Formula & Space group & Functional & Result \\
\hline
monoclinic Sr2CdWO6 & - & r2SCAN meta-GGA & valence-band hole effective mass at an angle of 4° to a 2.4 m₀; b-axis hole mass mh,b 2.8 m₀; mh* (4° from c*) 3.5 m₀ \\
C22H14Cl2F4N6O2Zn & C2, No. 5 & r²SCAN+rVV10 & b-axis hole mass mh,b 4.1 m₀; a-axis hole mass mh,a 28 m₀ \\
KNaTe & Pnma, No. 62 & r²SCAN+rVV10 & a-axis hole mass mh,a 0.83 m₀; hole eff. mass (c direction) 2.2 m₀; b-axis hole mass mh,b 3.2 m₀ \\
Rb2MnGeTe4 & I-42m, No. 121 & r²SCAN+rVV10 & mh* (ab plane) 1.8 m₀; hole eff. mass (c direction) 1.4 m₀ \\
CsRbGeOSe2 & P-1, No. 2 & r²SCAN+rVV10 & hole eff. mass (25° from [1−11]) 1.5 m₀; hole eff. mass (13° from [10−1]) 5.0 m₀; hole eff. mass (15° from [111]) 18 m₀ \\
CsHfSe2F & P2_1/m, No. 11 & r²SCAN+rVV10 & b-axis hole mass mh,b 0.16 m₀; hole eff. mass (c direction) 3.4 m₀ \\
Ir(SO4)2 & C2/m, No. 12 & r²SCAN+rVV10 & m* of holes at 10° from the c-axis 1.4 m₀; effective mass of holes at 10° to the bc-plane normal 4.2 m₀; b-axis hole mass mh,b 9.5 m₀ \\
CuMn3Cl8 & C2/m, No. 12 & r²SCAN+U+rVV10 & valence-band hole effective mass at an angle of 16° to a 1.9 m₀; b-axis hole mass mh,b 2.4 m₀; mh* (16° from c*) 6.0 m₀ \\